Simulation summary

compound; case; theory; shortest K-S distance [Å]
one potassium atom on an unsupported 1H-phase WS2 monolayer with one sulfur vacancy on the upper side; where it lands from above; r2SCAN+rVV10; 3.40